alpha-Al2O3 (R-3c), Zr on Al's site, charge -1, spin 1, about C3 symmetry, nucleus: O with 3 Al at 1.78 to 1.91 Å and 1 Zr at 2.12 Å, 2.12 Å from the atom with the most spin, mean of 3 alike
functional: HSE06
¹⁷O isotropic hyperfine coupling constant: 1.52 MHz
electron–nuclear dipolar coupling constant T for ¹⁷O (A∥ = A_iso + 2T): 2.10 MHz
CQ(¹⁷O): 2.44 MHz
EFG asymmetry (Vxx − Vyy)/Vzz: 0.75
spin density integrated over the atom's Voronoi cell: 0.101 electrons
p-projected spin magnetization within the atom's PAW sphere: 0.019 electrons

scission of RhCl2* into RhCl* and Cl* on Si-terminated MnP-type RhSi(011) (cell axes ordered b < a < c)
functional: RPBE//rev-vdW-DF2
remark: no saddle was found on the path; the top lies below the separated reactants or products
energy of the highest point on the proposed path relative to the adsorbed reactant: -0.29 eV

solid Ga(C11H24N3)3 (C11H24N3 has SMILES CCN(CC)C(=NC(C)C)[N-]C(C)C), molecular crystal, space group C2/c, Z = 2 in the primitive cell, hypothetical structure based on the In analogue
functional: rev-vdW-DF2
remark: this method missed its lab check on differences between like compounds; this functional's sublimation energies depend on the pseudopotentials
static energy of sublimation ΔE_sub, phonons and molecular vibrations excluded: 160.1 kJ/mol
latent heat of sublimation at 298 K, estimated by subtracting 2RT from the static energy: 155.1 kJ/mol
negative of the intermolecular contribution to the lattice energy (−U_inter): 173.2 kJ/mol
ΔE_intra (crystal conformation → relaxed gas-phase conformation): -13.1 kJ/mol

4H-SiC(0001), with one H on each top Si atom, etch step (*C)2SiF2 + HF(g) + H2O(g) → (*C)SiF3 + *CH + H2O(g) (HF breaking the Si-C back bond, with H2O as the proton's relay; once the site has reacted with 1 HF), 0.98 nm² cell
functional: HSE06-D3(BJ)//r2SCAN+rVV10
remark: r2SCAN+rVV10 missed its lab check on barriers; on the hexagonally stacked one of this polytype's two terraces
activation energy Ea with respect to the adsorbed reactant state: 2.57 eV
transition state energy ETS referenced to the free reactants: 1.86 eV

layer of adsorbed N atoms on Si/Ti-terminated C54 TiSi2(131) (lattice parameters a < b < c), simulation cell of 1.11 nm² in the surface plane
functional: r2SCAN+rVV10//rev-vdW-DF2
remark: not checked against measurements; the surface itself rearranges; lies above a mixture of thinner and denser layers in rev-vdW-DF2; may be far too high, as forms that rebuild the surface were set aside
integral formation energy per adsorbate at 15.4 nm⁻², referred to gaseous N2: -1.32 eV

amorphous oxide with a metal composition of In:Ga:Zn = 3:1:2, Ga atom (bonded to 4 O at 1.84 to 1.88 Å), defect-free, melt-quenched sample 3
functional: r2SCAN with semicore states
remark: such values missed their lab check; a learned potential made the glass
nuclear quadrupole coupling constant C_Q of ⁷¹Ga: 15.8 MHz

reaction SeCl2(g) → SeCl(g) + Cl(g)
functional: CCSD(T)//ωB97X-D3(BJ)
remark: not checked against measurements
bond dissociation energy at 0 K: 2.43 eV

gaseous MnH(CO)⁻, quartet, anion of: carbonylhydridomanganese
functional: ωB97M-V//ωB97X-D3(BJ)
remark: spin-contaminated
electronic energy difference (sextet minus quartet): 0.35 eV

OH⁻ attack in water that cleaves the Ge–O bond of GeF3-OSiH3 (a molecular model of SiGe oxide), extra explicit waters: 3, etchant: 1 M, mechanism: associative
functional: r2SCAN-D4/SMD//B3LYP-D4
remark: this method missed its lab check
Gibbs free energy of association of the separated reactants into the reactant complex at 25 °C: 35.6 kJ/mol
relative Gibbs energy of intermediate 1 (adduct, 25 °C, separated reactants = 0): -121.9 kJ/mol
Gibbs energy at 25 °C of the second transition state, where the germanium–oxygen bond forms, referenced to infinitely separated reactants: -107.8 kJ/mol
G_rel of intermediate 2 (adduct, 25 °C, reference: reactants at infinite separation): -127.3 kJ/mol
Gibbs energy ΔG of transition state 3 (involving 2 hydrogen transfers) at 25 °C referenced to the reactants at infinite separation: -104.3 kJ/mol
ΔG(INT3, adduct) vs. separated reactants at 25 °C: -109.7 kJ/mol

HfSi2 (Cmcm), cleavage on the (010) plane, C49 structure, axes c < a < b, cut between atomic planes 1.55 Å apart, with Si outermost on both sides
functional: r2SCAN
unrelaxed separation energy at an opening displacement of 0.15 Å: 0.110 J/m^2
unrelaxed separation energy at an opening displacement of 0.3 Å: 0.392 J/m^2
unrelaxed separation energy at an opening displacement of 0.45 Å: 0.776 J/m^2
unrelaxed separation energy at an opening displacement of 0.6 Å: 1.201 J/m^2
unrelaxed separation energy at an opening displacement of 0.8 Å: 1.765 J/m^2
unrelaxed separation energy at an opening displacement of 1.05 Å: 2.373 J/m^2

O(2×2)/Ru(0001) surface with hcp-site O at 1/4 ML coverage, C atom (bonded to 2 H, C and Ru) of intact adsorbed (2,4-dimethylpentadienyl)(ethylcyclopentadienyl)ruthenium, coverage 0.99 × 10¹⁴ cm⁻²
functional: r2SCAN on r2SCAN+rVV10 geometries
ground-state q_Bader(C): -0.18 e
Bader charge on C in the core-hole state, including the charge of the hole: -1.21 e
Bader electrons gained by the adsorbate upon core-hole creation (overestimates the charge transfer): 0.54

initially bare Al(111), after adsorbing 3.6 F per nm², 0.83 nm² cell
functional: rev-vdW-DF2//r2SCAN+rVV10
remark: a rebuilt layer, which a real surface needn't reach; r2SCAN+rVV10 missed its lab check on level shifts
electronic work function: 5.00 eV
Δφ vs. the unmodified surface: 0.76 eV

Ne–Sc pair (neutral atoms, isolated), screened-to-unscreened ratio of the internuclear potential, for the lowest state found
functional: scalar-relativistic r2SCAN
remark: not checked against measurements
screening function at an interatomic distance of 0.9 Å: 0.0208
screening function at an interatomic distance of 1 Å: 0.0157
screening function at an interatomic distance of 1.1 Å: 0.0116
screening function at an interatomic distance of 1.2 Å: 0.00837
screening function at an interatomic distance of 1.3 Å: 0.00586
screening function at an interatomic distance of 1.4 Å: 0.00403

trigonal Al3Cu2 (P-3m1, no. 164), off-center Cl on the Al site, Al 2d site
functional: PBEsol
remark: not checked against measurements
defect formation energy relative to the lowest-energy Cl site at the Cu-rich limit where a native defect becomes spontaneous: 0.00 eV
defect formation energy relative to the lowest-energy Cl site at the Al-rich limit where a native defect becomes spontaneous: 0.63 eV
formation energy relative to the most stable Cl site, at the midpoint of the chemical potential range: 0.30 eV

wurtzite zinc(II) oxide (P63mc, no. 186), nitrogen–lithium complex (N_O–Li_i), defect charge of 0
functional: r2SCAN
remark: such values missed their lab check, which had only other elements
mean initial-state Zn 2p binding energy shift of 3 atoms at 2.0 Å from the defect centre, relative to the pristine crystal: 0.09 eV
defect-induced change in the 2p binding energy of one zinc atom 2.9 Å from the center of the defect (initial-state model, relative to the perfect crystal): -0.18 eV
mean initial-state Zn 2p binding energy shift of 3 atoms at 3.1 Å from the defect centre, relative to the pristine crystal: 0.37 eV
defect-induced change in the 2p binding energy of one zinc atom 3.7 Å from the center of the defect (initial-state model, relative to the perfect crystal): -0.03 eV

surface reaction ScCl3(ads) + AlI2(ads) → AlClI2(ads) + ScCl2(ads) on Al/Sc-terminated Al3Sc(111)
functional: harmonic transition-state theory on r2SCAN+rVV10//rev-vdW-DF2
remark: the same calculation in rev-vdW-DF2 missed its lab check on barriers; the barrier may be too low, as DFT didn't follow the whole path
log10 of the forward rate constant in site⁻¹ s⁻¹ at 200 °C and unit coverages: 6.0
log10 of the forward rate constant in site⁻¹ s⁻¹ at 300 °C and unit coverages: 7.4
log10 of the forward rate constant in site⁻¹ s⁻¹ at 400 °C and unit coverages: 8.3
log10 of the reverse reaction rate per site in s⁻¹ at unit coverages and 300 °C: 13.1

F/Ge(100), coverage 12.5 F nm⁻², adsorbed on the clean p(2×2) buckled-dimer reconstruction, reaction F(g) → F(surface), lateral cell area of 1.28 nm²
functional: r2SCAN+rVV10
remark: this method missed its lab check on metals; a rebuilt layer, which a real surface needn't reach
coverage-averaged reaction energy, 0 → this coverage: -4.47 eV

gaseous tBu, name: tert-butyl radical
functional: CCSD(T)//ωB97X-D3(BJ)
remark: not checked against measurements; the ion is at best metastable
anion vertical detachment energy: 0.40 eV

C54 TiSi2(001) / about 10 Å of melt-quenched TiN / C54 TiSi2(001) junction, the lowest in energy of 3 small samples, listed from the bottom up, close-packed rows parallel, with a the shortest axis and c the longest
functional: LAK + Landauer transport
remark: the same calculation in r2SCAN missed its lab check on sharp joins of pure metals; a learned potential made the glass
specific resistance (resistance × area): 5.86 fΩ m²
average electron reflection coefficient: 76.1 %
area-normalised Landauer conductance, G/A: 0.1297 ×10¹⁵ S/m²

the aqueous cleavage of the Si-O bond of Si(OH)3-OSi(OH)3 (a cluster model of SiO2) by HF with H3O⁺, 3 further explicit waters, etchant at 1 mol/L, its parts already together, associative path
functional: ωB97M-V/SMD//B3LYP-D4
remark: this method missed its lab check
electronic energy of INT3 (adduct) relative to the separated reactants: -55.2 kJ/mol
TS4 electronic energy relative to infinitely separated reactants (Si-O bond scission): -50.1 kJ/mol
electronic energy of the product complex relative to the isolated reactants: -69.1 kJ/mol

reaction CH3CHC(O)CHCHCHCH* + O* → CH3CHC(O)CHCHCHC* + OH* on the Ir(111) surface
functional: harmonic transition-state theory on RPBE//rev-vdW-DF2
log10 of the forward rate constant in site⁻¹ s⁻¹ at 200 °C and unit coverages: -0.3
log10 of the forward rate constant in site⁻¹ s⁻¹ at 300 °C and unit coverages: 2.2
log10 of the forward rate constant in site⁻¹ s⁻¹ at 400 °C and unit coverages: 4.0
log10 of the reverse reaction rate per site in s⁻¹ at unit coverages and 300 °C: 3.4

process IrF2Cl(g) + e⁻ → IrFCl(g) + F⁺(g) + 2e⁻
functional: ωB97M-V//ωB97X-D3(BJ)
remark: not checked against measurements
0 K thermochemical limit for the reaction: 20.69 eV

the reaction SiH2Cl* → SiHCl* + H* on Mo(321)
functional: harmonic transition-state theory on optB88-vdW//rev-vdW-DF2
remark: the same calculation in rev-vdW-DF2 missed its lab check on barriers
log10 kf(200 °C) in s⁻¹: 12.4
log10 kf(300 °C) in s⁻¹: 12.6
log10 kf(400 °C) in s⁻¹: 12.7
log10 of the reverse reaction rate per site in s⁻¹ at unit coverages and 300 °C: 8.6

BeO (P63mc), slip by 1/3[1-100] on (0001), in the glide set
functional: r2SCAN
Burgers vector magnitude of the slip: 1.554 Å

one copper atom on an unsupported 1H-phase MoSe2 monolayer with one selenium vacancy on the upper side
functional: rev-vdW-DF2 on r2SCAN+rVV10 geometries
remark: the same calculation in r2SCAN+rVV10 missed its lab check
depth of the deepest binding site below the free-atom energy (positive if bound): 3.00 eV
relative energy of the permeation transition state (reference: isolated atom): 0.48 eV
most favourable site energy, adatom on the perfect sheet taken as zero: -1.78 eV
ΔETS for passing through the sheet (ref. adatom on pristine sheet): 1.70 eV

β-Si3N4(0001) functionalized with NH2 at 6.0/nm² and NH at 6.0/nm², band of the Si-N stretch of NH2 bonded to Si (mixed with the motion of the slab's own bonds; rock of NH2 bonded to Si; one mode per cell) at the reacting site after the step N-MoF5* + N2H4 → N-MoF4(NHNH2)* + HF (earlier: MoF6 binds at N-H and loses F as HF; one surface proton had also moved), lateral cell size 1.5 nm²
functional: rev-vdW-DF2
remark: such values missed their lab check in r2SCAN+rVV10; the product may have lower forms
harmonic vibrational frequency: 876 cm-1

H at an O vacancy site in amorphous Ga Zn oxide with Ga and Zn in the atomic ratio 1:1, q = -1, H–Ga = 1.65 Å, H–Zn = 1.84 Å, nearest O at 2.63 Å from H
functional: r2SCAN
remark: a learned potential made the glass; this method's wavenumbers just missed their lab check
frequency of the highest harmonic H mode: 1578 cm-1
H Bader charge: -0.50 e

wurtzite AlN with Ca on 8.33% of the cation sites and Si on 8.33% of the cation sites, (0001) film at -2% biaxial strain, one quasi-random Al40Ca4Si4N48 cell
functional: r2SCAN
remark: not checked against measurements
ε11^S (static, ⊥ c): 8.10
low-frequency dielectric constant for E ∥ c, clamped cell: 9.68

gaseous InBr3(SMe2), name: tribromo(dimethyl sulfide)indium
functional: ωB97M-V//ωB97X-D3(BJ)
remark: DFT may falsely share the charge between the ion's pieces
change in cation energy upon optimization from the neutral structure to loosely bound fragments: -1.09 eV

methylated a-SiO2 representing SiOCH, with surface densities of 2.8 nm⁻² for Si-CH3 and 1.4 nm⁻² for OH, (ethylcyclopentadienyl)(pyrrolyl)ruthenium adsorbed on a full inhibitor layer of bis(dimethylamino)dimethylsilane (bound by SiMe2(NMe2)2 + H* → SiC4H12N* + C2H7N; 0.7 per nm²), lateral cell area: 1.45 nm²
functional: transition-state theory on rev-vdW-DF2//r2SCAN+rVV10
remark: not checked against measurements; one patch of a glass that a learned potential made; the slab may have a lower form; with estimated vibrations
Arrhenius desorption activation energy of the intact molecule at 250 °C: 0.53 eV
log10(k_des/s⁻¹) for molecular desorption at 150 °C: 11.6
log10(k_des/s⁻¹) for molecular desorption at 250 °C: 12.9

W(C6H6)2/W(110) adsorption system
functional: rev-vdW-DF2
remark: this method missed its lab check on binding energies
adsorption free energy in the harmonic approximation at 200 °C and 10 Pa: -0.78 eV
adsorption free energy in the harmonic approximation at 300 °C and 10 Pa: -0.54 eV
adsorption free energy in the harmonic approximation at 400 °C and 10 Pa: -0.29 eV

gas-phase reaction BiH2(OSiMe3) → BiH + SiMe3(OH)
functional: transition-state theory on CCSD(T)//PBE0-D3(BJ)
remark: not checked against measurements; the products need a change of spin
log10(k∞/s⁻¹) at 200 °C: -4.1
log10(k∞/s⁻¹) at 300 °C: -1.1
log10(k∞/s⁻¹) at 400 °C: 1.1